Calculated properties

- Ni3Al (trinickel aluminide) [Pm-3m], randomly distributed substitutional Ni on Al sites, 23% of Al sites or 5.8 defects per 100 total sites, initial magnetic moments parallel, no phonons, isotropic average: LDA + Kubo-Greenwood on PBEsol geometries (remark: spin-orbit coupling, which is left out, would probably raise it; functionals differ widely on it; any ferromagnetism of this host is weak, and may not be real) spin-up residual resistivity (spin parallel to the initial moments) 90 micro-ohm cm, single-spin-channel residual resistivity ρ_0 (spin antiparallel to the initial magnetisation) 80 micro-ohm cm